DFT results

With r2SCAN+rVV10, we obtain for chalcopyrite copper indium selenide (+1.6% (110) biaxial strain) a strain energy of 4.022 meV per atom and a mean in-plane stress σ$_{∥}$ (positive = tensile) of 1.660 GPa.
With r2SCAN, we obtain for RbLiCdO$_{2}$ (space group C2/m, #12) (+3% equibiaxial strain in (001), other strain components zero) a strain energy of 11.68 meV per atom and a mean in-plane stress σ$_{∥}$ (positive = tensile) of 3.591 GPa.
With HSE06, we obtain for In5As4Sb (space group R3m) (-0.75% uniaxial strain along [11-20]) a strain energy of 0.337 meV per atom and a uniaxial stress σ (positive in tension) of -0.547 GPa.
Calculations on molybdenum dinitride (space group P$\bar{6}$m2, #187) (-2% (0001) biaxial strain) with B1WC yield a strain energy of 17.83 meV per atom and a mean in-plane stress σ$_{∥}$ (positive = tensile) of -15.45 GPa.
With PBEsol, we obtain for scheelite hafnium germanate (+2.4% (001) biaxial strain) a strain energy of 17.07 meV per atom and a mean in-plane stress σ$_{∥}$ (positive = tensile) of 10.73 GPa.
Calculations on zinc-blende ZnS (+3% uniaxial deformation along [110], cell otherwise fixed) with r2SCAN yield a strain energy of 6.921 meV per atom and a uniaxial stress σ (positive in tension) of 3.876 GPa.
Calculations on LiIBr2 (space group P63/mmc, no. 194) (+2% uniaxial strain along [1-100]) with r2SCAN yield a strain energy of 0.694 meV per atom and a uniaxial stress σ (positive in tension) of 0.344 GPa.
Calculations on gallium monoarsenide (uniaxial strain ε = +1.2% along [111]) with PET-OMat-S+D3(BJ) (machine-learned potential) yield a strain energy of 1.275 meV per atom and a uniaxial stress σ (positive in tension) of 1.465 GPa.
Calculations on germanium disulphide (space group Fdd2, #43) (uniaxial strain ε = -0.8% along [010]) with r2SCAN yield a strain energy of 0.409 meV per atom and a uniaxial stress σ (positive in tension) of -0.494 GPa.
With PET-MAD-S 1.6 (machine-learned potential), we obtain for magnesium carbodiimide (space group R$\bar{3}$m, #166) (uniaxial strain ε = -2.4% along [11$\bar{2}$0]) a strain energy of 2.617 meV per atom and a uniaxial stress σ (positive in tension) of -3.259 GPa.
With r2SCAN, we obtain for In4AlPAs4 (space group Imm2) (+3% uniaxial strain along [100]) a strain energy of 6.248 meV per atom and a uniaxial stress σ (positive in tension) of 2.469 GPa.
Calculations on TaAu (space group P4/nmm, #129) (uniaxial strain ε = -1.2% along [100]) with PET-OMAD-S (machine-learned potential) yield a strain energy of 1.717 meV per atom and a uniaxial stress σ (positive in tension) of -2.683 GPa.